Calculated properties

Crystal & Space group & System & Theory & Remark & Result \\
\hline
CsK$_2$Au$_2$ (100) & No. 36 & 5.1-Å-thick slab & DFT-HSE06 & - & theoretical band gap 0.00 eV \\
MnFeCo$_2$Ni$_4$ & No. 115 & - & DFT-PBEsol & - & density of states within about 0.4 eV of the Fermi level 1.098 states/eV per atom; spin polarisation near the Fermi level -4.95 %; largest spin moment on one atom 2.850 μB \\
Tl$_2$ReBr$_6$ & No. 12 & - & DFT-r2SCAN & not the ground state & largest spin moment on one atom 2.139 μB \\
CaMgSb$_2$ (100) & No. 59 & 6.5-Å-thick slab & vdW-DF-cx & - & work function 4.01 eV \\
Mg$_3$Nb$_6$O$_{11}$ & No. 164 & Ge replacing Mg (6-fold site), site fraction 1/6 & PET-OMAD-S+D3(BJ) (machine-learned potential) & - & substitution energy 4.63 eV \\
VAl$_5$ & - & (10-10)-oriented slab, ~13 Å thick ({11-20} of the parent hexagonal lattice), outermost Al replaced by Ga & PBEsol+DMFT & - & theoretical band gap 0.00 eV \\
Hf$_3$Zr$_2$S$_6$Te$_4$ & No. 1 & neutral S monovacancy (site 4 of 6), 30 atoms per supercell, pure elements as reference & r2SCAN+D3(BJ) & - & formation energy 4.17 eV \\
Na3Ba2CaSb2Bi & Amm2 & - & PET-OMAD-S+D3(BJ) (machine-learned potential) & - & transverse speed of sound in a polycrystal 2.090 km/s; elastic Debye temperature 220.4 K \\